At the r²SCAN level, monoclinic SiGeN2O [No. 4] shows a bulk elastic modulus of 103 GPa. According to PBE, orthorhombic PtCu2(110) [No. 71] (d_slab = 10.9 Å) has a specific surface energy of 1.32 J/m².